Computed values

At the HISS level, the Mg–Be complex (Mg_Si–Be_Si) in 4H-SiC (both defect sites at hexagonal (h) Si positions, net magnetization 2 μB in charge state 0 and 1 μB in charge state -1, with charge state -1 in a metastable structure) (remark: the spin is unsure) shows a generalized coordinate change ΔQ, charge states 0/-1 of 0.85 amu^½ Å and a largest atom displacement on changing charge state, 0/-1 of 0.08 Å.
According to HSE06, substitutional Sr on the Ga site in monoclinic Ga2O3 (Ga site with 6 O ligands, mean bond length 2.00 Å, net spin moment 1 μB when the charge is +2 and 2 μB when it is +1) (remark: the same atoms are lower as another defect; the spin is unsure; may be a broken-symmetry spin state) has a generalized coordinate change ΔQ, charge states +2/+1 of 2.45 amu^½ Å and a largest atom displacement on changing charge state, +2/+1 of 0.25 Å.
According to HSE06, O_i in the interfacial region of Al2O3 on Ge(001) (0.1 Å into the amorphous Al2O3 from interface 2, the lower (001) face of Ge against Al2O3, bonded to 1 Al + 2 Ge at charge 0, bonded to 2 Ge at charge -2) (remark: one site in one model; one charge is only metastable; includes a wider rearrangement of the stack; its rebonding leaves an atom further out short of a bond; the defect moves or rebonds away from this site; not converged with the cell's size; this method missed its lab check; includes rebonding) has an offset ΔQ of the potential energy minima in the configuration coordinate diagram, 0/-2 of 28.9 amu^½ Å.
According to HSE06, Mg on Zn's site next to a vacancy of Zn in InGaZnO4 in P2/m (with its cations ordered, net spin 1 μB at charge +1 and 0 μB at charge 0) (remark: one charge is never the lowest (negative U)) has a generalized coordinate change ΔQ, charge states +1/0 of 3.20 amu^½ Å and a largest atom displacement on changing charge state, +1/0 of 0.27 Å.
According to r2SCAN, W on Al's site in wurtzite AlN in P63mc (net spin 1 μB at charge +2 and 2 μB at charge +1) has a generalized coordinate change ΔQ, charge states +2/+1 of 1.41 amu^½ Å and a largest atom displacement on changing charge state, +2/+1 of 0.09 Å.
At the HSE06+D3(BJ) level, interstitial H near the interface of amorphous HfO2 on monolayer WS2 (6.0 Å into the amorphous HfO2 from interface 1, bonded to 1 O at charge +1, bonded to 2 Hf at charge -1) (remark: one site in one model; a metastable level; this method missed its lab check; includes rebonding) shows an offset ΔQ of the potential energy minima in the configuration coordinate diagram, 0/-1 of 8.8 amu^½ Å.
At the r2SCAN level, the Hf–Ge complex (Hf_Si–Ge_Si) in beta-Si3N4 (spin magnetic moments of 0 and 1 μB in charge states 0 and -1, respectively) (remark: one charge is never the lowest (negative U); the pair isn't bound at some charges) shows a generalized coordinate change ΔQ, charge states 0/-1 of 2.36 amu^½ Å and a largest atom displacement on changing charge state, 0/-1 of 0.14 Å.
According to HSE06, the N–Sn complex (N_i–Sn_Si) in Si-I (spin magnetic moments of 0 and 1 μB in charge states +1 and 0, respectively) has a generalized coordinate change ΔQ, charge states +1/0 of 1.55 amu^½ Å and a largest atom displacement on changing charge state, +1/0 of 0.08 Å.
According to DD-r²SCAN, P on N's site next to interstitial Ga in wurtzite GaN in P63mc (net spin 0 μB at charge +3 and 1 μB at charge +2, in a metastable form at charge +2) (remark: one charge is never the lowest (negative U)) has a generalized coordinate change ΔQ, charge states +3/+2 of 2.07 amu^½ Å and a largest atom displacement on changing charge state, +3/+2 of 0.18 Å.
At the r2SCAN level, the H–Mg complex (H_i–Mg_Al) in corundum (Al2O3) (spin magnetic moments of 2 and 1 μB in charge states +2 and +1, respectively) (remark: it has rearranged away from the named sites; one charge is never the lowest (negative U); one charge would lose its carrier to a band) shows a generalized coordinate change ΔQ, charge states +2/+1 of 1.13 amu^½ Å and a largest atom displacement on changing charge state, +2/+1 of 0.10 Å.
At the HSE06 level, the Si–Nb complex (Si_Hf–Nb_Hf) in baddeleyite-type HfO2 (spin magnetic moments of 1 and 2 μB in charge states 0 and -1, respectively, metastable in charge state -1) shows a generalized coordinate change ΔQ, charge states 0/-1 of 1.51 amu^½ Å and a largest atom displacement on changing charge state, 0/-1 of 0.14 Å.
According to r2SCAN, substitutional Ir on the Sn site in rutile SnO2 (spin magnetic moments of 1 and 2 μB in charge states +2 and +1, respectively) (remark: one charge would lose its carrier to a band) has a generalized coordinate change ΔQ, charge states +2/+1 of 1.27 amu^½ Å and a largest atom displacement on changing charge state, +2/+1 of 0.06 Å.